zircon (ZrSiO₄), hydrogen–hydrogen defect pair (Hᵢ–Hᵢ), charge +1, spin 1/2, about C1 symmetry, nucleus: H with 1 O at 0.99 Å, part of the defect, 2.6 Å from the atom with the most spin | DD-PBE0 on HSE06 geometries (remark: this charge is never the stable one) | ¹H isotropic hyperfine coupling constant: 12.6 MHz | T(¹H) (A∥ = A_iso + 2T): 4.12 MHz | local spin population from Voronoi analysis: 0.016 electrons
C (Fd-3m), Mg on C's site next to interstitial H, charge 0, spin 1/2, about Cs symmetry, nucleus: H with 1 C at 1.04 Å and 1 Mg at 1.56 Å, part of the defect, 2.41 Å from the atom with the most spin | HSE06 | ¹H isotropic hyperfine coupling constant: -1.57 MHz | T(¹H) (A∥ = A_iso + 2T): -3.47 MHz | local spin population from Voronoi analysis: 0.012 electrons
HZO (Pc, no. 7), hydrogen–lanthanum defect pair (Hᵢ–La_{Hf}), polar orthorhombic phase, Hf and Zr in alternate (001) planes, charge +1, spin 1/2, about C1 symmetry, nucleus: H with 1 O at 0.98 Å, 1 Zr at 2.41 Å, 1 Hf at 2.47 Å and 1 La at 2.92 Å, part of the defect, 5.01 Å from the atom with the most spin | r²SCAN on HSE06 geometries (remark: a lower, rearranged state exists) | ¹H isotropic hyperfine coupling constant: 0.02 MHz | T(¹H) (A∥ = A_iso + 2T): 0.45 MHz | local spin population from Voronoi analysis: 0.000 electrons
monoclinic hafnia (P2₁/c, no. 14), hydrogen–tantalum defect pair (Hᵢ–Ta_{Hf}), charge -1, spin 1/2, about C1 symmetry, nucleus: H with 1 Ta at 1.79 Å and 1 Hf at 2.18 Å, part of the defect, 1.79 Å from the atom with the most spin | r²SCAN on HSE06 geometries | ¹H isotropic hyperfine coupling constant: -25.7 MHz | T(¹H) (A∥ = A_iso + 2T): 7.06 MHz | local spin population from Voronoi analysis: 0.002 electrons
cubic yttria (Ia3̄, no. 206), hydrogen–hafnium defect pair (Hᵢ–Hf_{Y}), charge -1, spin 1/2, on the Y site with 6 O at a mean 2.28 Å, about C1 symmetry, nucleus: H with 4 Y at 2.28 to 2.37 Å and 5 O at 2.54 to 2.61 Å, part of the defect, 4.23 Å from the atom with the most spin | DD-PBE0 on HSE06 geometries | ¹H isotropic hyperfine coupling constant: 0.11 MHz | T(¹H) (A∥ = A_iso + 2T): 0.40 MHz | local spin population from Voronoi analysis: 0.000 electrons